Calculated properties

[HSE06@PBE] Mo4SSe7 (space group P3m1), -1% biaxial strain in the (0001) plane: computed band gap = 1.06 eV
[SCAN] trigonal ordered CdS0.375Te0.625 (space group P3m1, No. 156), uniaxially strained by +2% along [0001], zero transverse strain: computed band gap = 0.28 eV
[r²SCAN] LiFePO4 (space group I-4), spins ferromagnetic: computed band gap = 1.07 eV
[HSEsol] Ge3Si (space group R3m) (remark: doubtful: the step to a band edge, which was taken from another method's bands, may not hold here): computed band gap = 0.95 eV
[HSE] trigonal Zn3S2Se (space group P3m1, No. 156): computed band gap = 2.82 eV
[GGA-PBEsol] SrAl2TiO6 (space group R32), at 6 GPa: computed band gap = 1.95 eV
[GGA-PBEsol] tetragonal AlAsO4 (aluminium arsenate) (space group I-4, No. 82), (001) biaxial strain, ε = +0.8%: computed band gap = 4.37 eV
[HSE06@PBE] monoclinic CsSrI3 (cesium strontium iodide) (space group Cm, No. 8): computed band gap = 4.64 eV